compound & system & functional & remark & result \\
\hline
non-crystalline In-Zn oxide of metal composition In:Zn = 1:2 & Zn atom (bonded to 3 O at 1.85 to 1.91 Å), undefected host, quenched structure no. 7 & HSE06 on r²SCAN geometries & such values missed their lab check; a learned potential made the glass & ⁶⁷Zn quadrupolar coupling constant C_Q 55.6 MHz \\
amorphous 5:1:6 indium-gallium-zinc oxide & Zn atom (bonded to 4 O; to 5 O without the defect; 2.78 Å from the defect) at an O vacancy holding one H (charge -1; as H on metal; the missing O was bonded to 3 In and 1 Zn; nearest metals Zn at 1.7 Å, In at 1.9 Å, In at 2.7 Å, Zn at 3.1 Å and In at 3.2 Å) & LAK on r²SCAN geometries & such values missed their lab check; a learned potential made the glass; metals trap two of the electrons, and in HSE06 such forms are almost never as stable as charge +1 & ⁶⁷Zn quadrupolar coupling constant C_Q 50.1 MHz \\
non-crystalline Ga-Zn oxide of metal composition Ga:Zn = 1:1 & Zn atom (bonded to 4 O; 3.74 Å from the defect) at an O vacancy holding one H (charge +1; as H on metal; the missing O was bonded to 1 Ga and 2 Zn; nearest metals Ga at 1.7 Å, Zn at 2.0 Å, Zn at 2.2 Å, Zn at 2.9 Å and Zn at 3.8 Å) & r2SCAN meta-GGA & such values missed their lab check; a learned potential made the glass & ⁶⁷Zn quadrupolar coupling constant C_Q -12.2 MHz; ηQ 0.19 \\
non-crystalline In-Zn oxide of metal composition In:Zn = 1:5 & Zn atom (bonded to 5 O at 2.00 to 2.10 Å), undefected host, quenched structure no. 5 & HSE06 on r²SCAN geometries & such values missed their lab check; a learned potential made the glass & ⁶⁷Zn quadrupolar coupling constant C_Q 7.0 MHz \\
amorphous In-Ga-Zn oxide (In:Ga:Zn = 1:1:4) & Zn atom (bonded to 4 O; 3.74 Å from the defect) at an O vacancy with one H 3.4 Å away (charge -1; as H on metal; the missing O was bonded to 1 Ga and 2 Zn; the metals nearest to the vacant site are Zn at 1.6 Å, Zn at 1.7 Å, Zn at 2.1 Å, Zn at 2.2 Å and Zn at 3.3 Å) & HSE06 on r²SCAN geometries & such values missed their lab check; a learned potential made the glass; it may ionize in a larger cell; metals trap two of the electrons, and in HSE06 such forms are almost never as stable as charge +1; includes a lasting rearrangement of the glass & ⁶⁷Zn quadrupolar coupling constant C_Q -22.9 MHz \\
amorphous 1:3:6 indium-gallium-zinc oxide & Zn atom (bonded to 4 O; 3.81 Å from the defect) at interstitial H (charge -1; as a hydroxyl; nearest metals Zn at 2.4 Å, Ga at 2.4 Å, Ga at 2.6 Å, Ga at 2.8 Å and Zn at 3.1 Å) & LAK on r²SCAN geometries & such values missed their lab check; a learned potential made the glass; metals trap two of the electrons, and in HSE06 such forms are almost never as stable as charge +1 & ⁶⁷Zn quadrupolar coupling constant C_Q 20.9 MHz \\
non-crystalline Ga-Zn oxide of metal composition Ga:Zn = 1:5 & Zn atom (bonded to 4 O; 3.68 Å from the defect) at an O vacancy (charge +2; the missing O was bonded to 1 Ga and 2 Zn; nearest metals Ga at 1.8 Å, Zn at 2.1 Å, Zn at 2.5 Å, Zn at 3.2 Å and Zn at 3.6 Å) & HSE06 on r²SCAN geometries & such values missed their lab check; a learned potential made the glass & ⁶⁷Zn quadrupolar coupling constant C_Q -27.6 MHz \\
non-crystalline Ga-Zn oxide of metal composition Ga:Zn = 1:2 & Zn atom (bonded to 4 O at 1.92 to 2.05 Å) (the lower in coupling of 2 such), undefected host, quenched structure no. 5 & r2SCAN meta-GGA & such values missed their lab check; a learned potential made the glass; the sign means little, as η is near 1 & ⁶⁷Zn quadrupolar coupling constant C_Q -22.2 MHz; ηQ 0.90 \\